Calculated properties

With optB88-vdW//rev-vdW-DF2, we obtain for the surface reaction CH2CO(a) → CH2(a) + CO(a) over Ni-terminated Ni2Si(100) (δ phase, axes b < a < c) (remark: not checked against measurements) a reaction energy for separately adsorbed reactants and products of -0.58 eV.

Calculations on the surface step CuI* + H* → Cu* + HI* on a Cu(111) surface with rev-vdW-DF2 (remark: this method puts whole depositions too far uphill) yield a reaction energy for separately adsorbed reactants and products of 1.63 eV.

With optB88-vdW//r2SCAN+rVV10, we obtain for the reaction MoOCl4 → MoCl4* + O* on clean (110) surface of molybdenum (1.12 nm² cell) (remark: not checked against measurements) a ΔEr for forming the adsorbed products from the non-interacting reactants, with the surface annealed of -7.23 eV.

With r2SCAN on r2SCAN+rVV10 geometries, we obtain for the reaction B-N + H2 → B-H + H-N of one molecule with one B-N bond in non-crystalline SiBCN with 8 atom % H (represented by Si28B24N54C8H10) (lowest found in a search over such bonds) (remark: the same calculation in r2SCAN+rVV10 missed its lab check on reaction energies; the glass is a bond-switching model; this glass's gap and easiest reactions may be those of defects) a reaction energy relative to the gas-phase molecule and the pristine glass (negative = exothermic) of -1.45 eV.

With ωB97M-V//r2SCAN+rVV10, we obtain for the reaction SiMe3(NMe2) → SiMe3* + NMe2* (SiMe3(NMe2) = (dimethylamino)trimethylsilane) on bare a-Al2O3 (1.11 nm² cell) (remark: not checked against measurements; one patch of a glass that a learned potential made) an adsorbed-product state energy with respect to the isolated reactants of -2.23 eV.

With ωB97M-V//r2SCAN+rVV10, we obtain for the etch step (*Ge)SiF3 + F2(g) → *GeF + SiF4(g) (F2 breaking the last Si-Ge back bond; once the site has reacted with 2 F2) on Si0.5Ge0.5(100)-2×1 capped with one F per dimer atom (at a site where one Si atom starts bonded to F at 1.56, F at 1.59, F at 1.59, Ge at 2.36 Å, 1.22 nm² cell) (remark: not checked against measurements; one random arrangement of the alloy) an energy of reaction between the separated reactants and the separated products of -6.82 eV.

With rev-vdW-DF2, we obtain for the decomposition of chemisorbed or physisorbed RhH(PF3)3 to surface-bound Rh(PF3)3 and H on Al/Rh-terminated RhAl(110) (remark: this method puts whole depositions too far uphill) a reaction energy for separately adsorbed reactants and products of -0.17 eV.

With r2SCAN+rVV10, we obtain for the reaction [C7H5O2]* + MoO2Cl2 → Cl* + [C7H5O2]MoO2Cl at a full inhibitor layer of benzoic acid (bound by PhCOOH + NH2* → C7H5O2* + NH3; 4.3 per nm²), less one molecule per cell, on amorphous Si3N4 with 4.3×10¹⁴ cm⁻² NH2 and 4.3×10¹⁴ cm⁻² NH (1.16 nm² cell) (remark: not checked against measurements; its edge-sharing tetrahedra may be unusually reactive; one patch of a glass that a learned potential made; the slab has a lower form) an E(separated products) − E(separated reactants) of 0.54 eV.

With rev-vdW-DF2//r2SCAN+rVV10, we obtain for the etch step *OH + *OH → *O + H2O(g) (H2O forming from OH and a neighbouring OH; once the site has reacted with 2 HBr) on bare tetragonal SrTiO3(001), TiO2-ended (1.21 nm² cell) (remark: not checked against measurements; the initial surface may have a lower form) a reaction energy with the separated products as the final state of 1.76 eV and a reaction energy excluding product desorption of 0.68 eV.

Calculations on the reaction Si-H + H2S → Si-SH + H2 of one molecule with one Si-H bond in Si44N62H26 supercell representing amorphous SiN:H with 20 at% H (at one 1.48 Å bond picked for a low transition state, with the attacked Si bonded to 1 H and 3 N, and the leaving H to 1 Si) with r2SCAN on r2SCAN+rVV10 geometries (remark: the same calculation in r2SCAN+rVV10 missed its lab check on reaction energies; the glass is a bond-switching model; other bonds change too) yield a reaction energy E_rxn (w.r.t. the isolated molecule and bare glass, by-product outgassed, negative if downhill) of -0.28 eV.

Calculations on the etch step *OH + *OH → *O + H2O(g) (H2O forming from OH and a neighbouring OH; once the site has reacted with 2 HBr) on clean rutile TiO2(110) surface (1.15 nm² cell) with r2SCAN+rVV10 (remark: not checked against measurements; sensitive to the slab's thickness; the initial surface may have a lower form) yield a reaction energy with the separated products as the final state of 2.30 eV and a reaction energy excluding product desorption of 0.53 eV.

Calculations on the reaction cyclo[C(CH3)(SiH3)CHCHCHCH]* → (MeCp)* + SiH3* on Sc/Si-terminated ScSi(010) (axes c < a < b) with optB88-vdW//rev-vdW-DF2 (remark: not checked against measurements; the program warned about an electronic state) yield a reaction energy for separately adsorbed reactants and products of -1.25 eV.